Computed values

α-Al2O3 (R-3c), interstitial Mo, net spin 1 μB at charge -1 and 0 μB at charge -2 by r2SCAN (remark: one charge is never the lowest (negative U); such values missed their lab check) => emission FWHM at 0 K for hole capture in charge state -2 0.68 eV
wurtzite aluminum nitride (P63mc), missing nitrogen atom neighboring a germanium-on-aluminum substitution, overall spin moment 1 μB when the defect charge is +1, 0 μB when it is 0 by HSE06 (remark: such values missed their lab check) => photoluminescence linewidth at 0 K for recombination of a conduction-band electron with the defect in charge state +1 0.51 eV, emission FWHM at 0 K for hole capture in charge state 0 0.51 eV
β-silicon nitride, carbon-on-silicon substitution neighboring a carbon-on-silicon substitution, μ_tot(q = +1) = 1 μB, μ_tot(q = 0) = 0 μB, q = 0 in a metastable atomic configuration by DD-r2SCAN (remark: the pair isn't bound at some charges; such values missed their lab check) => photoluminescence linewidth at 0 K for recombination of a conduction-band electron with the defect in charge state +1 0.73 eV, emission FWHM at 0 K for hole capture in charge state 0 0.73 eV
monoclinic ZrO2 (P21/c), Se on O's site, on the O site with 3 Zr neighbours at a mean 2.09 Å, net spin 1 μB at charge +1 and 0 μB at charge 0 by HISS (remark: it has rearranged away from the named sites; one charge is never the lowest (negative U); the host also self-traps holes; such values missed their lab check) => emission FWHM at 0 K for hole capture in charge state 0 0.47 eV
baddeleyite-type hafnia, missing oxygen atom neighboring a carbon-on-oxygen substitution, 4-fold Hf-coordinated O site (mean distance 2.20 Å) and 3-fold Hf-coordinated O site (mean distance 2.08 Å), total magnetic moment 0 μB for q = 0 and 1 μB for q = -1 by HSE06 (remark: the host also self-traps holes; such values missed their lab check) => emission FWHM at 0 K for hole capture in charge state -1 0.49 eV
rutile SnO2 (P42/mnm), vacancy of Sn, net spin 1 μB at charge -1 and 2 μB at charge -2, in a metastable form at charge -1 by HISS (remark: may be a broken-symmetry spin state; one charge is never the lowest (negative U); such values missed their lab check) => emission FWHM at 0 K for hole capture in charge state -2 0.55 eV
rutile germania (P42/mnm), silver-on-germanium substitution, overall spin moment 2 μB when the defect charge is -1, 1 μB when it is -2 by HSE06 (remark: such values missed their lab check) => emission FWHM at 0 K for hole capture in charge state -2 0.59 eV
wurtzite zinc(II) oxide, missing oxygen atom neighboring a silver-on-zinc substitution, overall spin moment 1 μB when the defect charge is 0, 0 μB when it is -1 by HISS (remark: one charge is never the lowest (negative U); such values missed their lab check) => emission FWHM at 0 K for hole capture in charge state -1 0.40 eV